Computed values

Compound & System & Theory & Remark & Result \\
\hline
CH$_3$* → CH$_2$* + H* on the Sc/Si-terminated ScSi(010) surface (lattice constants c < a < b) & - & RPBE//rev-vdW-DF2 & the program warned about an electronic state & activation energy (E$_a$) relative to the adsorbed reactant state 1.70 eV \\
one Au atom on free-standing monolayer 1H-MoS2 with two neighbouring S vacancies in the upper face & where it lands from below & r2SCAN+rVV10 & - & net atomic charge of Au from Bader analysis 0.11 e; Hirshfeld atomic spin moment, Au 0.04 Bohr magnetons; total spin magnetic moment 1 Bohr magnetons; d$_{min}$(Au–S) 2.24 angstrom \\